gas-phase dissociative ionization e⁻ + La(vinyl)Cl2 → La(vinyl)Cl + Cl⁺ + 2 e⁻ by r2SCAN-D4//ωB97X-D3(BJ) (remark: not checked against measurements) → thermochemical threshold energy at 0 K 18.35 eV
silicon dangling bond back-bonded to three silicon atoms near the interface of Al<sub>2</sub>O<sub>3</sub> with Si(001), 0.9 Å into the Si from interface 1, the upper (001) face of Si against Al2O3, total charge 0, reaction: Si• + H2 → Si-H + H by HISS (remark: one path at one site in one model; the bonds that change differ from those named; the released atom ends up bonded, not free; the same calculation in HSE06 missed its lab check) → forward barrier 1.04 eV, reverse barrier 1.70 eV, reaction energy (final less initial state) -0.66 eV
CF3COOH adsorbed on bare θ-TaN(0001), ending in Ta, coverage 1.12 per nm², intact by rev-vdW-DF2 (remark: the surface is metastable, as it has a lower form; at best metastable, as a reacted form is lower in r2SCAN+rVV10) → shortest bond from adsorbate C to surface Ta 2.19 Å
gas-phase dissociative electron attachment e⁻ + In(MeCp) → In⁻ + MeCp by ωB97M-V//ωB97X-D3(BJ) (remark: not checked against measurements; an atom's spin-orbit lowering may be too small) → thermochemical threshold energy at 0 K 2.80 eV
aqueous [AsO3(OH)]²⁻, tetrahedral, singlet by B3LYP-D4/C-PCM with no outer waters → highest harmonic wavenumber 3765 cm-1
gas-phase oxidative addition MoCp(CO)(NO) + Si2H6 → Mo(SiH3)2Cp(CO)(NO) by ωB97X-V → Hirshfeld charge on the Mo in the first reactant 0.43 e
amorphous Ga-Zn-O with Ga:Zn = 1:2, O atom (bonded to 1 Ga and 3 Zn; 3.25 Å from the defect) at interstitial H (charge +1; as a hydroxyl; nearest metals Ga at 2.4 Å, Zn at 2.5 Å, Zn at 2.6 Å, Ga at 2.8 Å and Zn at 3.1 Å) by r2SCAN (remark: not checked against measurements; a learned potential made the glass; without the cell's charged background, about 0.2 eV higher per unit of positive charge; with the core hole its sign may differ) → initial-state O 1s binding-energy shift (relative to its element's mean in the defect-free film) 0.21 eV, initial-state O 1s binding-energy shift (relative to the same atom without the defect) 0.04 eV
zircon (ZrSiO<sub>4</sub>), P on the Zr site (P<sub>Zr</sub>) by r2SCAN with HSE06 band edges (remark: the carriers may be the host's own; a charge may not be stable; the host's gap may be too narrow; this method missed its lab check) → transition level above valence band (-1/-2) 6.03 eV, transition level below conduction band (-1/-2) 0.42 eV
ZrO<sub>2</sub>:La,Nb (12.5 and 12.5 cat%, respectively) in the monoclinic P21/c phase, stress-free, one quasi-random Zr24La4Nb4O64 cell by r2SCAN+rVV10 (remark: not checked against measurements; the polar phase is strongly distorted) → energy relative to the polar Pca21 phase 17.7 meV per formula unit
copper (space group Fm-3m, No. 225), bound vacancy–argon pair, Ar next to 12 Cu by RPBE on rescaled r2SCAN geometries (remark: not checked against measurements; the small cell strains the interstitial, raising its energy) → binding energy of interstitial Ar to the vacancy (positive if they attract, without zero-point energy) 3.60 eV, binding energy of interstitial Ar to the vacancy (positive if they attract, with zero-point energy from r2SCAN) 3.61 eV
bare alpha-Al<sub>2</sub>O<sub>3</sub> (0001), C atom (bonded to H and 2 C; one of 3 alike) of intact adsorbed pyridine, coverage 0.73 per nm² by HSE06 ΔSCF on r2SCAN+rVV10 geometries (remark: not checked against measurements; less sure, as electrons probably drifted into a level that the hole pulls down) → core-level C 1s binding-energy shift (relative to C bonded to H and 2 C in gaseous pyridine, 1.39 and 1.39 Å from its heavy neighbours) 0.70 eV
SiCl<sub>4</sub> adsorbed at the bare (0001) face of β-Si<sub>3</sub>N<sub>4</sub>, coverage 0.67 per nm², reacted: split into SiCl3 (on N and Si) and Cl (on Si), 1 Si-Cl bond opened by HSE06-D3//r2SCAN+rVV10 (remark: not checked against measurements; the surface is metastable, as it has a lower form; other products may be lower) → reactive adsorption energy from the gas (negative if exothermic) -3.67 eV
initially clean Ni(111) after adsorption of 4.8 Cl atoms per nm², removal of one surface atom as Ni(g), 0.62 nm² cell by RPBE//r2SCAN+rVV10 (remark: not checked against measurements; an upper bound; its electronic state is in doubt) → removal energy (at the easiest site found, with any ligands taken from the surface) 4.78 eV
amorphous In-Ga oxide (In:Ga = 3:1), In atom (with a share of the trapped electrons; neighbours O at 2.16, 2.26, 2.29 and 2.44 Å; nearest metal Ga at 2.71 Å; 1.89 Å from the defect) at an O vacancy (charge 0; the missing O was bonded to 1 In and 2 Ga; nearest metals Ga at 1.5 Å, In at 1.9 Å, Ga at 2.4 Å, Ga at 2.7 Å and Ga at 3.5 Å) by HSE06 ΔSCF on r2SCAN geometries (remark: not checked against measurements; a learned potential made the glass) → core-level In 3d binding-energy shift (relative to its element's mean in the defect-free film) -0.33 eV
moly disilicide (space group I4/mmm, No. 139), C11b structure, under a constant hydrostatic pressure of 4 GPa by r2SCAN → lattice constant a 3.182 Å, lattice constant c 7.778 Å; vs measured: MoSi2 (tetragonal, I4/mmm) at ambient pressure: a = 3.2, c = 7.85 Å
TiN(111), with a full layer of O in the places of the next N, and H on one O in three, reaction O-H* + Hf(NMe2)4 → O-Hf(NMe2)3* + HNMe2 (with further changes of bonds; Hf(NMe2)4 = tetrakis(dimethylamido)hafnium), 0.93 nm² cell, gas at 10 Pa by transition-state theory on rev-vdW-DF2//r2SCAN+rVV10 (remark: this method missed its lab check on sticking probabilities; a lower, reacted state exists; an upper limit; no saddle was found) → log10 of the reaction probability per collision (250 °C) 0.0
gas-phase reaction AlH2Br → AlHBr + H by a collision-limit estimate on ωB97M(2)//PBE0-D3(BJ) (remark: not checked against measurements) → log10 of an upper bound on the high-pressure rate constant in s⁻¹ (200 °C) -21.8, log10 of an upper bound on the high-pressure rate constant in s⁻¹ (300 °C) -15.0, log10 of an upper bound on the high-pressure rate constant in s⁻¹ (400 °C) -10.3
the gas-phase reaction cyclo[C(CH2CH3)(SiH3)CHCHCHCH] → cyclo[C(CHCH3)CHCHCHCH] + SiH4 by CCSD(T)//PBE0-D3(BJ) (remark: not checked against measurements) → reaction enthalpy at 298 K 96.2 kJ/mol
bare (110) face of molybdenum, reaction [C2H5O]* + Ru(tmm)(CO)3 → [C2H5O]Ru(tmm)(CO)2* + CO (Ru(tmm)(CO)3 = tricarbonyl(trimethylenemethane)ruthenium) at a full inhibitor layer of ethanol (bound by EtOH → C2H5O* + ½ H2; 5.9 per nm²), less one molecule per cell,, 1.54 nm² cell by rev-vdW-DF2//r2SCAN+rVV10 (remark: not checked against measurements; a lower path may exist; from a constrained structure, not a true saddle; the reference layer relaxed to a lower form; the top may be a constrained point on the way into the layer) → transition-state energy (relative to the separated reactants) 0.82 eV
CoAl (space group Pm-3m), free-standing 1.06 nm diameter [111] nanowire, 38 atoms per repeat, as Al19Co19, 300 K, current along the wire by r2SCAN on rescaled PBEsol geometries (remark: not checked against measurements) → ballistic conductance (Fermi level shifted by -0.2 eV) 3.73 G₀, ballistic conductance (Fermi level shifted by -0.1 eV) 4.58 G₀, ballistic conductance (Fermi level shifted by +0.1 eV) 7.01 G₀, ballistic conductance (Fermi level shifted by +0.2 eV) 7.06 G₀
a-SiCN:H (21 at.% H, Si<sub>46</sub>N<sub>32</sub>C<sub>26</sub>H<sub>28</sub>), one H2O molecule by PBE0-D3(BJ) on r2SCAN+rVV10 geometries (remark: not checked against measurements; the glass is a bond-switching model; for the intact gas, which may also react with the glass) → solution energy at the lowest site (from the free gas, negative if bound, median over 5 cells) -0.70 eV
α-quartz silicon(IV) oxide (space group P3<sub>2</sub>21, No. 154), C–O defect pair (C<sub>Si</sub>–O<sub>i</sub>), charge +1, spin 1/2, about C1 symmetry by HSE06 → net spin on all the C atoms 0.00 electrons, net spin on all the O atoms 1.00 electrons, net spin on all the Si atoms 0.00 electrons
bare TiN(100) compared with a-Si<sub>3</sub>N<sub>4</sub> terminated by 4.3 NH<sub>2</sub> and 4.3 NH groups per nm², initial uptake of tricarbonyl(trimethylenemethane)ruthenium after the inhibitor benzenethiol (100 Pa; a layer with a one-molecule gap in each cell wherever it stays), precursor at 10 Pa by transition-state theory on rev-vdW-DF2//r2SCAN+rVV10 (no better than guessing on published processes) (remark: this method missed its lab check on sticking probabilities; first steps on ideal surfaces, not a film's selectivity; one patch of a glass that a learned potential made; the limits are for a further step that takes 1 s or no time; the slab has a lower form; this approach missed its lab check on selectivity; uptake on TiN(100) is rough) → lower limit of log10 of the uptake rate on TiN(100) over that on Si3N4 (150 °C) -3.5, lower limit of log10 of the uptake rate on TiN(100) over that on Si3N4 (250 °C) -3.3, lower limit of log10 of the uptake rate on TiN(100) over that on Si3N4 (350 °C) -4.4, upper limit of log10 of the uptake rate on TiN(100) over that on Si3N4 (150 °C) 1.7, upper limit of log10 of the uptake rate on TiN(100) over that on Si3N4 (250 °C) 2.2, upper limit of log10 of the uptake rate on TiN(100) over that on Si3N4 (350 °C) 1.6
gaseous YCl3(SMe2), name: trichloro(dimethyl sulfide)yttrium by ωB97M-V//ωB97X-D3(BJ) → change in the cation's energy on relaxing from the neutral's geometry -1.34 eV
removal of one hydrogen atom from an isolated HCHO molecule to leave HCO by ωB97M-V//ωB97X-D3(BJ) (remark: not checked against measurements) → bond dissociation energy at 0 K 3.71 eV
bare (110) face of tungsten, bis(tert-butylimido)bis(dimethylamido)molybdenum adsorbed on a full inhibitor layer of ethanol (bound by EtOH → C2H5O* + ½ H2; 6.7 per nm²), less one molecule per cell,, 1.48 nm² cell, gas at 10 Pa by transition-state theory on rev-vdW-DF2//r2SCAN+rVV10 (remark: not checked against measurements; the reference layer relaxed to a lower form; with estimated vibrations) → log10 of the equilibrium fractional coverage by the intact molecule, ignoring reactions (250 °C) -10.0
NaCl-type lutetium monosulfide by TASK (remark: not checked against measurements) → ballistic conductance per area (across the (001) plane) 0.743 ×10¹⁵ S/m², ballistic conductance per area (across the (110) plane) 0.810 ×10¹⁵ S/m², ballistic conductance per area (across the (111) plane) 0.836 ×10¹⁵ S/m², ballistic conductance per area (mean over all planes) 0.799 ×10¹⁵ S/m²
an O vacancy near the interface of amorphous SiO2 on amorphous InGaZnO4, 1.2 Å into the amorphous InGaZnO4 from interface 2, at a site bonded to 3 In by HISS (remark: one site in one model; not converged with the cell's size; an unsure charge correction; the same calculation in HSE06 missed its lab check) → effective correlation energy U (charge -1) -1.04 eV
gas-phase dissociative ionization e⁻ + ZnMe(vinyl) → Zn(vinyl) + CH3⁺ + 2 e⁻ by r2SCAN-D4//ωB97X-D3(BJ) (remark: not checked against measurements) → thermochemical threshold energy at 0 K 13.12 eV
rhodium (211) surface with adsorbed CH<sub>2</sub>CHCHCH<sub>2</sub>, 1.07 nm² cell by rev-vdW-DF2 → work function (0.9 per nm²) 4.53 eV, mean Bader charge per adsorbate (0.9 per nm²) -0.13 e, work function (1.9 per nm²) 4.19 eV, mean Bader charge per adsorbate (1.9 per nm²) -0.17 e, work function (2.8 per nm²) 4.20 eV, mean Bader charge per adsorbate (2.8 per nm²) -0.23 e
surface reaction SiH<sub>2</sub>N(C(CH<sub>3</sub>)(NCH<sub>3</sub>))(CH<sub>3</sub>)(ads) → Me-amd(ads) + SiH<sub>2</sub>(ads) on Ru(10-11), Me-amd: N,N'-dimethylacetamidinate by harmonic transition-state theory on r2SCAN+rVV10//rev-vdW-DF2 (remark: the same calculation in rev-vdW-DF2 missed its lab check on barriers) → log10 of the forward rate constant in s⁻¹ (200 °C) 7.6, log10 of the forward rate constant in s⁻¹ (300 °C) 8.6, log10 of the forward rate constant in s⁻¹ (400 °C) 9.3, log10 of the backward rate constant in s⁻¹ (300 °C, per site at unit coverages) 2.1
Ru(0001) (bare) versus SiOCH, represented by methylated amorphous SiO<sub>2</sub> with 2.8 Si–CH<sub>3</sub> and 1.4 OH per nm², initial uptake of tricarbonyl(trimethylenemethane)ruthenium after the inhibitor thiophene (100 Pa; a layer with a one-molecule gap in each cell wherever it stays), precursor at 10 Pa by transition-state theory on optB88-vdW//r2SCAN+rVV10 (no better than guessing on published processes) (remark: r2SCAN+rVV10 missed its lab check on sticking probabilities; first steps on ideal surfaces, not a film's selectivity; one patch of a glass that a learned potential made; the slab may have a lower form; this approach missed its lab check on selectivity; uptake on Ru(0001) is rough; uptake on SiOCH may be too low) → log10 of the uptake rate on Ru(0001) over that on SiOCH (150 °C) 7.3